DFT results

formula; case; functional; remark; result
4H-polytype SiC, (000-1) surface with bilayer steps, remaining dangling bonds terminated by H; "reaction N2(g) → N2* (addition to dangling bonds; one N atom bonds to each site) at an atom of a step's edge and the lower terrace's nearest (bare Si and bare C), surface supercell of 2.62 nm²"; r²SCAN+rVV10; -; "transition-state interatomic distance of the N–Si bond made in the reaction 2.64 angstrom; transition-state interatomic distance of the N–C bond made in the reaction 3.24 angstrom; lower bound on ν_imag at the transition state 111 1/cm"
bare β-phase Si3N4 (0001) surface; "reaction Hf(NMe2)3* → Hf(NMe2)2* + NMe2* (further dissociation; following Hf(NMe2)4 → Hf(NMe2)3* + NMe2*; the grafted Hf is bonded to one N of the surface), surface supercell of 1.50 nm²"; r²SCAN+rVV10; other bonds change too; "transition-state interatomic distance of the N–Si bond made in the reaction 2.58 angstrom; transition-state interatomic distance of the Hf–N bond made in the reaction 2.20 angstrom; d(Hf–N) at the TS (bond cleaved) 5.79 angstrom; lower bound on ν_imag at the transition state 141 1/cm"